A Zn atom (bonded to 4 O; 2.31 Å from the defect) at interstitial H (charge +1; as a hydroxyl; nearest metals Zn at 2.3 Å, Zn at 2.5 Å, In at 2.5 Å, In at 2.6 Å and In at 2.8 Å) in amorphous InGaZnO4 was studied in HSE06 on r2SCAN geometries (remark: such values missed their lab check; a learned potential made the glass), where its ⁶⁷Zn NQCC (C_Q) equals 28.3 MHz.